Formula  Case  Theory  Result
ordered TaAs0.5P0.5  (010)-oriented film, ~8 Å thick ({100} of the parent tetragonal lattice), outermost As replaced by Ge  r2SCAN+SOC  density of states within about 0.2 eV of the Fermi energy 0.549 states/eV per atom
MgZnO2  (11-20) film, about 8 Å thick ({110} on the underlying cubic axes), with Ni for the outermost Mg  PBE  electron affinity 4.9 eV